{"formula": "rhombohedral Ba2CuO2Cl", "sg": "#166", "xc": "DFT (r2SCAN)", "percent change in lattice parameter a per 1% change in volume": 0.29, "linear strain along c (%) per 1% increase in volume": 0.42}
{"formula": "rhombohedral AgBiP2Se6", "sg": "#148", "xc": "r²SCAN+rVV10", "percent change in lattice parameter a per 1% change in volume": 0.15, "linear strain along c (%) per 1% increase in volume": 0.71}
{"formula": "delta-GaSe", "xc": "r²SCAN+rVV10", "percent change in lattice parameter a per 1% change in volume": 0.14, "linear strain along c (%) per 1% increase in volume": 0.71}
{"formula": "orthorhombic CaAuIn2", "sg": "#63", "xc": "DFT (r2SCAN)", "percent change in lattice parameter a per 1% change in volume": 0.22, "Δb/b (%) per 1% ΔV/V": 0.38, "linear strain along c (%) per 1% increase in volume": 0.40}